Simulation summary

formula	symmetry	case	functional	result
Li2VHO2	P-3m1	-	hybrid DFT (HSE06)	calculated least direct gap 2.98 eV
Hf2BBi	P63/mmc, #194	-	r²SCAN+rVV10	magnetic moment 0.00 μB per atom
DyCu2Al3	P6/mmm	-	DFT (r2SCAN)	density 6.28 g/cm³; energy above competing phases -12 meV/atom; states at Fermi level 0.24 per eV per atom
TlRh5S8 (thallium rhodium sulfide)	C2/m, #12	-	hybrid DFT (HSE06)	calculated least direct gap 1.20 eV
magnesium germanium diarsenide	I-42d, #122	-	DFT (r2SCAN)	shear modulus 29 GPa; Young's modulus 76 GPa
PbHf(BO3)2	R-3, #148	-	DFT (r2SCAN)	volume 12.3 Å³ per atom
K3TaO4 (potassium tantalum oxide)	P2/c, #13	-	hybrid DFT (HSE06)	calculated least direct gap 5.58 eV
ordered Cd0.5Zn0.5Br2	I41cd, #110	-	r²SCAN+rVV10	volume 30.6 Å³ per atom
Li2CaS2 (lithium calcium sulfide)	P-3m1, #164	temperature: 300, mass of: Ca, mass: 173.0	Boltzmann equation in PET-MAD, on a structure that the potential relaxed and DFT didn't, with Ca's mass set to 173	share of the lattice thermal conductivity that is tunnelling between modes at 300 K by the Boltzmann equation in a learned potential, with one element's mass changed 1.67 %; share of the heat-carrying phonons' scattering that is by four-phonon collisions at 300 K by the Boltzmann equation in a learned potential, with one element's mass changed 7.4 %; free path beyond which half of the heat is carried at 300 K by the Boltzmann equation in a learned potential, with one element's mass changed 77.7 nm; lattice thermal conductivity along a at 300 K by the Boltzmann equation in a learned potential, with one element's mass changed 6.73 W/(m K); lattice thermal conductivity along b at 300 K by the Boltzmann equation in a learned potential, with one element's mass changed 6.73 W/(m K); lattice thermal conductivity along c at 300 K by the Boltzmann equation in a learned potential, with one element's mass changed 5.80 W/(m K)
Mg2Zr3H10	R-3m	spin-orbit: if heavy	DFT (r2SCAN)	resistivity at 300 K of a square wire 8 nm wide in r2SCAN, with any correction for spin-orbit coupling 24.1 μΩ cm
Ti3SeS5	Pmn21, #31	-	r²SCAN+rVV10	magnetic moment 0.00 μB per atom
ordered Ba0.5Sr0.5ZrSe0.5S2.5	P21/m, #11	-	r²SCANh	calculated least direct gap 1.16 eV; calculated band gap with spin-orbit coupling 1.14 eV; density 4.39 g/cm³; energy above competing phases 4 meV/atom
Sc6O5N	C2/m, #12	-	DFT (r2SCAN)	density 4.54 g/cm³; energy above competing phases 46 meV/atom; states at Fermi level 0.33 per eV per atom
NaPd3Ge2	P6/mmm	-	DFT (r2SCAN)	magnetic moment 0.00 μB per atom
Y4BiTiTe4 (yttrium bismuth titanium telluride)	I4/m, #87	-	DFT (r2SCAN)	magnetic moment 0.00 μB per atom
Li2VO3	C2/m	-	r²SCAN+U	magnetic moment 0.00 μB per atom
PaB4	P4/mbm	-	DFT (r2SCAN)	magnetic moment 0.00 μB per atom
MgCdZnAsP	P3m1, #156	-	hybrid DFT (HSE06)	highest vibration at Γ, without the longitudinal shift, in HSE06 297 cm⁻¹; strength of the strongest infrared line in HSE06 1143 km/mol per formula unit; strength per volume of all the infrared lines in HSE06 21.49 km/mol per Å³; share of the strongest infrared line in the strength of all, in HSE06 51 %; frequency of the strongest infrared line in HSE06 230 cm⁻¹
Li2SrPbV2O8	P-4, #81	-	DFT (r2SCAN)	volume 13.8 Å³ per atom
Tl2Pb2O3 (thallium lead oxide)	C2/c, #15	-	DFT (r2SCAN)	bulk modulus 19 GPa
(010) AgGeSbSe3 surface	P21/c, #14	-	DFT (r2SCAN)	ionization energy 4.90 eV
TiWO5 (titanium tungsten oxide)	P21/c, #14	-	r²SCAN+U	calculated least direct gap 2.99 eV; calculated band gap with spin-orbit coupling 2.88 eV
TlLaMo2O8	I-4	-	DFT (r2SCAN)	bulk modulus 73 GPa
MnFeB (manganese iron boride)	C2/m, #12	-	DFT (r2SCAN)	shear modulus 135 GPa; Young's modulus 324 GPa